Computed values

| formula | case | functional | remark | stable charge state q for E$_{F}$ anywhere in the In$_{0.5}$Ga$_{0.5}$As band gap [e] |
|---|---|---|---|---|
| interstitial H atom near the interface of Al$_{2}$O$_{3}$ with In$_{0.5}$Ga$_{0.5}$As(110) | 0.3 Å into the amorphous Al2O3 from interface 2, the lower (110) face of In0.5Ga0.5As against Al2O3, bonded to 1 As at charge +1, bonded to 1 As at charge -1 | HSE06 hybrid DFT | one site in one model; shallow levels aren't counted | 1 |